DFT results

Formula, Functional, Remark, Result
PbHfxTi1−xO3 (x = 0.75)/SrxPb1−xSnO3 (x = 0.5) on a (001) PbHf0.75Ti0.25O3 substrate, a dielectric-dependent hybrid + spin-orbit coupling, this method failed a lab check: barrier for electrons, conduction band discontinuity ΔEc (positive if higher in Sr0.5Pb0.5SnO3) -0.524 eV
ZnxMg1−xSe (x = 0.6875)/AlAs on a (110) GaAs substrate, HSE06 + spin-orbit coupling, this method failed a lab check: barrier for electrons, conduction band discontinuity ΔEc (positive if higher in AlAs) 0.127 eV
In0.3125Al0.5625Ga0.125As/In0.625Ga0.375As0.875P0.125 on a (001) AlAs0.6875Sb0.3125 substrate, HSE06 + spin-orbit coupling, -, conduction band discontinuity ΔEc (positive if higher in In0.625Ga0.375As0.875P0.125) -0.643 eV; valence band discontinuity ΔEv (positive if higher in In0.3125Al0.5625Ga0.125As) -0.283 eV; calculated energy gap of In0.3125Al0.5625Ga0.125As 1.607 eV; calculated energy gap of In0.625Ga0.375As0.875P0.125 0.681 eV
Si0.625Ge0.25Sn0.125/Ge on a (110) Ge substrate, HSE06 + spin-orbit coupling, -, conduction band discontinuity ΔEc (positive if higher in Ge) 0.194 eV; valence band discontinuity ΔEv (positive if higher in Si0.625Ge0.25Sn0.125) -0.305 eV; calculated energy gap of Si0.625Ge0.25Sn0.125 0.828 eV; calculated energy gap of Ge 0.716 eV
Si1−xGex (x = 0.75)/Si1−xGex (x = 0.59375) on a (001) Si0.25Ge0.75 substrate, HSE06 + spin-orbit coupling, -, conduction band discontinuity ΔEc (positive if higher in Si0.40625Ge0.59375) -0.167 eV; valence band discontinuity ΔEv (positive if higher in Si0.25Ge0.75) 0.102 eV; calculated energy gap of Si0.25Ge0.75 0.925 eV; calculated energy gap of Si0.40625Ge0.59375 0.860 eV
In0.5Ga0.5As/In0.9375Al0.0625P on InP(001), HSE06 + spin-orbit coupling, -, conduction band discontinuity ΔEc (positive if higher in In0.9375Al0.0625P) 0.379 eV; valence band discontinuity ΔEv (positive if higher in In0.5Ga0.5As) 0.452 eV; calculated energy gap of In0.5Ga0.5As 0.652 eV; calculated energy gap of In0.9375Al0.0625P 1.483 eV
InxAl1−xSb (x = 0.9375)/InAs1−xSbx (x = 0.75) on a (001) In0.9375Al0.0625Sb substrate, HSE06 + spin-orbit coupling, a layer has next to no gap, conduction band discontinuity ΔEc (positive if higher in InAs0.25Sb0.75) -0.365 eV; valence band discontinuity ΔEv (positive if higher in In0.9375Al0.0625Sb) 0.012 eV; calculated energy gap of In0.9375Al0.0625Sb 0.193 eV; calculated energy gap of InAs0.25Sb0.75 -0.159 eV
InAs0.1875P0.8125/In0.375Ga0.625As on InP(001), HSE06 + spin-orbit coupling, -, conduction band discontinuity ΔEc (positive if higher in In0.375Ga0.625As) -0.209 eV; valence band discontinuity ΔEv (positive if higher in InAs0.1875P0.8125) -0.356 eV; calculated energy gap of InAs0.1875P0.8125 1.166 eV; calculated energy gap of In0.375Ga0.625As 0.602 eV
AlAs0.3125P0.6875/Al0.9375Ga0.0625P on In0.0625Ga0.9375P(001), HSE06 + spin-orbit coupling, -, conduction band discontinuity ΔEc (positive if higher in Al0.9375Ga0.0625P) 0.014 eV; valence band discontinuity ΔEv (positive if higher in AlAs0.3125P0.6875) 0.242 eV; calculated energy gap of AlAs0.3125P0.6875 1.990 eV; calculated energy gap of Al0.9375Ga0.0625P 2.246 eV
In0.3125Ga0.6875P0.125Sb0.875/InAs on a (001) InAs substrate, HSE06 + spin-orbit coupling, -, conduction band discontinuity ΔEc (positive if higher in InAs) -0.722 eV; valence band discontinuity ΔEv (positive if higher in In0.3125Ga0.6875P0.125Sb0.875) 0.614 eV; calculated energy gap of In0.3125Ga0.6875P0.125Sb0.875 0.408 eV; calculated energy gap of InAs 0.300 eV
CaZrxHf1−xO3 (x = 0.5)/LaScxIn1−xO3 (x = 0.5) on a (001) LaSc0.5In0.5O3 substrate, a dielectric-dependent hybrid + spin-orbit coupling, this method failed a lab check: barrier for electrons, conduction band discontinuity ΔEc (positive if higher in LaSc0.5In0.5O3) 0.644 eV
Sr0.5Ca0.5Zr0.25Ti0.75O3/KTaxSb1−xO3 (x = 0.5) on a (001) Sr0.5Ca0.5Zr0.25Ti0.75O3 substrate, a dielectric-dependent hybrid + spin-orbit coupling, this method failed a lab check: barrier for electrons, conduction band discontinuity ΔEc (positive if higher in KTa0.5Sb0.5O3) 0.918 eV
In0.5Al0.5As0.5P0.5/InP on a (110) InP substrate, HSE06 + spin-orbit coupling, -, conduction band discontinuity ΔEc (positive if higher in InP) -0.335 eV; valence band discontinuity ΔEv (positive if higher in In0.5Al0.5As0.5P0.5) 0.063 eV; calculated energy gap of In0.5Al0.5As0.5P0.5 1.657 eV; calculated energy gap of InP 1.384 eV
CaZrO3/BaxCa1−xHfO3 (x = 0.5) on a (001) CaZrO3 substrate, a dielectric-dependent hybrid + spin-orbit coupling, this method failed a lab check: barrier for electrons, conduction band discontinuity ΔEc (positive if higher in Ba0.5Ca0.5HfO3) -0.236 eV
Al0.6875Ga0.3125P0.875Sb0.125/AlP on a (001) AlP substrate, HSE06 + spin-orbit coupling, -, conduction band discontinuity ΔEc (positive if higher in AlP) -0.128 eV; valence band discontinuity ΔEv (positive if higher in Al0.6875Ga0.3125P0.875Sb0.125) 0.751 eV; calculated energy gap of Al0.6875Ga0.3125P0.875Sb0.125 1.627 eV; calculated energy gap of AlP 2.250 eV
AlxGa1−xP (x = 0.9375)/AlxGa1−xP (x = 0.25) on a (001) GaP substrate, HSE06 + spin-orbit coupling, -, conduction band discontinuity ΔEc (positive if higher in Al0.25Ga0.75P) 0.431 eV; valence band discontinuity ΔEv (positive if higher in Al0.9375Ga0.0625P) -0.408 eV; calculated energy gap of Al0.9375Ga0.0625P 2.203 eV; calculated energy gap of Al0.25Ga0.75P 2.226 eV